* LaAu2In2 in I4/mmm, (001) surface, ending in 2 In over Au: r2SCAN meta-GGA workfunction 4.31 eV
* SrRu2SiP in I4mm, (001) surface, ending in Sr over Si: r2SCAN meta-GGA workfunction 2.55 eV
* Ti-Al compound TiAl2 in Cmmm, No. 65, (131) surface, terminated by TiAl2 over TiAl2: r2SCAN meta-GGA workfunction 4.47 eV
* TaNiGa in F-43m, (110) surface, ending in TaNiGa over TaNiGa: r2SCAN meta-GGA workfunction 4.40 eV
* Ti4N3 (titanium nitride) in Cmmm, No. 65, (110) surface, terminated by N over 2 Ti: r2SCAN meta-GGA workfunction 5.26 eV
* Sr6Al7O16 in I-43d, (100) surface, ending in Al over SrO2: r2SCAN meta-GGA workfunction 2.80 eV
* Mn2Co21B6 (manganese cobalt boride) in Fm-3m, No. 225, (110) surface, terminated by Mn2Co7B2 over Co: r2SCAN meta-GGA workfunction 4.53 eV
* C15 ScIr2(110), terminated by half a plane of Ir over ScIr: r2SCAN meta-GGA workfunction 4.34 eV
* simple cubic Bi(110), terminated by half a plane of Bi over Bi: r²SCAN+rVV10 workfunction 4.13 eV [measured: Bi (rhombohedral, R-3m): work function = 4.2 eV]
* NbO (niobium oxide) in Pm-3m, No. 221, (100) surface, terminated by NbO2 over Nb2O: r2SCAN meta-GGA workfunction 3.03 eV
* Sr-Pd-Au compound SrPdAu4 in P-6m2, No. 187, (10-10) surface, terminated by half a plane of Au over SrAu: r2SCAN meta-GGA workfunction 3.88 eV
* Sr-Ir-In compound SrIrIn4 in Pmma, No. 51, (100) surface, terminated by In over In and SrIrIn: r2SCAN meta-GGA workfunction 4.23 eV
* L21 ScAg2In(110), terminated by ScAg2In over ScAg2In: r2SCAN meta-GGA workfunction 4.15 eV
* RhAuIn4 in P4/mmm, (101) surface, ending in In over In and RhAu: r2SCAN meta-GGA workfunction 4.17 eV
* BaCaZn2Ge2 (barium calcium zinc germanide) in P-3m1, No. 164, (10-11) surface, terminated by half a plane of Ca over Zn: r2SCAN meta-GGA workfunction 2.93 eV
* Ca2Rh5B4 in Fmmm, (111) surface, ending in Rh over Ca: r2SCAN meta-GGA workfunction 3.63 eV
* Ca2ScRh4As3 (calcium scandium rhodium arsenide) in P-4m2, No. 115, (100) surface, terminated by CaScRh2As over CaRh2As2: r2SCAN meta-GGA workfunction 3.40 eV
* Sc-Mg-In compound ScMg5In2 in Amm2, No. 38, (001) surface, terminated by 2 Mg over MgIn: r2SCAN meta-GGA workfunction 3.62 eV
* Co21Ge2B6(100) in Fm-3m, No. 225, terminated by 4 Co over 4 Co and Co5B4: r2SCAN meta-GGA workfunction 4.52 eV
* L12 Ni3Ge(110) in Pm-3m, No. 221, terminated by 2 Ni over NiGe: r2SCAN meta-GGA workfunction 4.27 eV
* W-Al compound W3Al in Pm-3n, No. 223, (110) surface, terminated by half a plane of Al over W: r2SCAN meta-GGA workfunction 4.53 eV
* Na-Au-Tl compound Na4AuTl in Fmmm, No. 69, (010) surface, terminated by 3 Na over 2 Au: r2SCAN meta-GGA workfunction 2.52 eV
* Cr3Si-type Nb3Al(111), terminated by half a plane of Al over 3 Nb: r2SCAN meta-GGA workfunction 3.85 eV
* Zr-In compound ZrIn3 in I4/mmm, No. 139, (001) surface, terminated by In over Zr: r2SCAN meta-GGA workfunction 3.86 eV
* L21 Pd2TiIn(111), terminated by Pd over In: r2SCAN meta-GGA workfunction 3.97 eV
* ZrCoGa in P-62m, (10-10) surface, ending in half a plane of Ga over Co: r2SCAN meta-GGA workfunction 4.28 eV
* Y5MgZn4 in P4/mmm, (100) surface, ending in 2 Zn (out of MgZn4) over 5 Y: r2SCAN meta-GGA workfunction 3.65 eV
* Cu2SnO3 (copper tin oxide) in Imm2, No. 44, (051) surface, terminated by CuO over Cu: r2SCAN meta-GGA workfunction 4.90 eV
* trigonal V6C5(0001), terminated by 3 V over 3 C: r2SCAN meta-GGA workfunction 4.63 eV
* Y3Mg3RhPtCu(0001) in P-6, No. 174, terminated by Mg3RhPt over Y3Cu: r2SCAN meta-GGA workfunction 3.57 eV
* Sr2Cu3 in Cmcm, (110) surface, ending in Sr over Sr and Cu: r2SCAN meta-GGA workfunction 2.72 eV
* LaPt2Ge2 in P21/c, (001) surface, ending in Ge over LaPtGe: r2SCAN meta-GGA workfunction 4.12 eV